Si: the Si(001) surface with 1 B, 1 P and 1 H added, and 1 Si removed, structure 84df16
functional: PBEsol
energy from the start: -1.40 eV